Computed values

We ran r2SCAN on VMnAs (Pnma, #62) and found that its magnetisation is 0.26 T and its spin polarisation at Fermi level is -96 %.
When Cu2MgMnS4 (I-42m, #121) is calculated with r2SCAN, the magnetisation is 0.23 T and the spin polarisation at Fermi level is 100 %.
We ran r2SCAN on IrPd8Pt2 (C2/m, #12) and found that its magnetisation is 0.30 T and its spin polarisation at Fermi level is -18 %.
When LaNiRhSi2 (I-4m2, #119) is calculated with r2SCAN, the magnetisation is 0.13 T and the spin polarisation at Fermi level is 6 %.